DFT results

Nb2CoGe (space group P21/m)
functional: DFT (r2SCAN)
volume per atom: 15.6 Å^3/atom